Q: What does r2SCAN meta-GGA give for MgAl10O16 [R3m]?
A: The dω/dP of the highest-frequency phonon is 4.5 cm-1/GPa, the −d ln ω_max/d ln V is 1.04, the smallest Gruneisen parameter of phonon modes at 50 cm-1 and above is 0.13 and the K_0 is 208 GPa.

Q: What does HSE06 + SOC give for orthorhombic Ba₂ZnZrS₅ [No. 36]?
A: The undoped electrical conductivity over relaxation time at 900 K is 0.00013 ×10¹⁸ per Ω m s.

Q: What does r2SCAN meta-GGA give for orthorhombic gallium orthoniobate [No. 30]?
A: The ε_∞ is 5.06, the phonon contribution to the static permittivity is 20.5, the index of refraction (n) is 2.25, the birefringence δ is 0.155, the sub-bandgap reflectance is 0.148 and the electronic part of the polarisability (α_el) is 8.77 Å³ per formula unit.

Measurements on SiC (wurtzite, P63mc) find a refractive index of 2.654. Measurements on SiC (zincblende, F-43m) find an electronic permittivity of 6.48. Measurements on SiC (α (4H or 6H)) find a size of the birefringence of 0.043 (single crystal, at 589 nm).
Q: What does HSE06 hybrid DFT give for hexagonal carborundum [No. 186]?
A: The ε_∞ is 6.43, the index of refraction (n) is 2.54, the birefringence δ is 0.044, the sub-bandgap reflectance is 0.189 and the electronic part of the polarisability (α_el) is 3.18 Å³ per formula unit.

Q: What does r2SCAN meta-GGA give for monoclinic trisodium antimonate [No. 13]?
A: The mean on-site interatomic force constant (IFC) for Na is 72 N/m, the mean on-site interatomic force constant (IFC) for Sb is 560 N/m and the mean on-site interatomic force constant (IFC) for O is 193 N/m.

Task: estimate the r2SCAN and HSE06 result for Gd2MoO6 [I-42m].
Answer: max. longitudinal piezo coefficient e 0.66 C/m², hydrostatic piezoelectric strain coefficient (magnitude) 0.0 pC/N, largest longitudinal piezoelectric voltage constant 175 mV m/N, largest squared thickness coupling factor 2.2 % and largest effective e_31 of a substrate-clamped film 1.48 C/m²

Q: What does HSE06 hybrid DFT give for SrV2F6 [P-31m]?
A: The ε_∞ is 2.18, the index of refraction (n) is 1.48, the birefringence δ is 0.039, the sub-bandgap reflectance is 0.037 and the electronic part of the polarisability (α_el) is 9.00 Å³ per formula unit.

Task: estimate the r2SCAN+rVV10 result for 3R-tantalum carbosulfide [No. 166].
Answer: electronic density of states N(E_F) with SO coupling 0.27 per eV per atom and E_coh with spin-orbit coupling 7.00 eV atom⁻¹

Q: What does r2SCAN+rVV10 give for trigonal Pt₂Se₃S [No. 164] (calculated at 300 K)?
A: The lattice component of thermal conductivity (κ_l) is 33 W/m·K, the isotopically pure κ_ph is 34 W/m·K, the κ_L at 100 nm grain size is 14 W/m·K, the lattice thermal diffusivity is 18 mm²/s, the constant-volume heat capacity is 1.86 MJ/(m³ K) and the heat-capacity-weighted mean anharmonic linewidth relative to frequency (%) is 0.29.

Q: What does r2SCAN meta-GGA give for cubic Mn₂CoAl [No. 216] (remark: without LO-TO splitting)?
A: The highest Γ-point phonon frequency is 352 cm^-1.

Task: estimate the r2SCAN meta-GGA result for tetragonal MgP [No. 136] (calculated at 600 K).
Answer: a-axis lattice thermal conductivity of a single 100 nm grain 3.9 W/m·K, κ_L ∥ b (within one 100 nm grain) 3.9 W/m·K and intragrain lattice thermal conductivity along c for a grain size of 100 nm 4.5 W/m·K

Q: What does HSE06 hybrid DFT give for α-strontium orthophosphate [No. 166]?
A: The ε_∞ is 2.88, the index of refraction (n) is 1.70, the birefringence δ is 0.011, the sub-bandgap reflectance is 0.067 and the electronic part of the polarisability (α_el) is 15.3 Å³ per formula unit.